DFT results

Formula, Case, Functional, Remark, Initial-state contribution to the mean oxygen 1s binding-energy shift from the same atoms in the absence of the defect [eV]
non-crystalline In–Ga–Zn oxide with [In]:[Ga]:[Zn] = 1:1:2, "11 O atoms (those within 4 Å of the defect) at an O vacancy (charge 0; the missing O was bonded to 1 In, 1 Ga and 2 Zn; nearest metals Ga at 1.6 Å, In at 1.6 Å, Zn at 2.7 Å, Zn at 2.9 Å and Ga at 3.1 Å)", r2SCAN, not checked against measurements; a learned potential made the glass, -0.01
amorphous indium-zinc oxide (5:1 In:Zn), "12 non-hydroxyl O atoms (those within 4 Å of the defect) at interstitial H (charge +1; as a hydroxyl; nearest metals Zn at 2.3 Å, In at 2.4 Å, In at 2.4 Å, In at 2.6 Å and In at 3.7 Å)", r2SCAN, "not checked against measurements; a learned potential made the glass; without the cell's charged background, about 0.2 eV higher per unit of positive charge", 0.11
amorphous indium-gallium oxide (1:2 In:Ga), "12 O atoms (those within 4 Å of the defect) at an O vacancy (charge +2; the missing O was bonded to 1 In and 2 Ga; nearest metals Ga at 2.1 Å, Ga at 2.4 Å, Ga at 2.8 Å, In at 3.2 Å and Ga at 3.4 Å)", r2SCAN, "not checked against measurements; a learned potential made the glass; includes a lasting rearrangement of the glass; without the cell's charged background, about 0.2 eV higher per unit of positive charge", 0.09
amorphous In-Ga oxide (In:Ga = 1:5), "12 O atoms (those within 4 Å of the defect) at an O vacancy (charge +2; the missing O was bonded to 3 Ga; nearest metals Ga at 2.1 Å, Ga at 2.4 Å, Ga at 3.0 Å, Ga at 3.1 Å and Ga at 3.6 Å)", r2SCAN, "not checked against measurements; a learned potential made the glass; includes a lasting rearrangement of the glass; without the cell's charged background, about 0.2 eV higher per unit of positive charge", 0.00